| Crystal | System | Theory | Hirshfeld group charge of each CH [e] |
|---|---|---|---|
| gaseous Cp⁻ | singlet, anion of: cyclopentadienyl radical | ωB97X-D3(BJ) | -0.20 |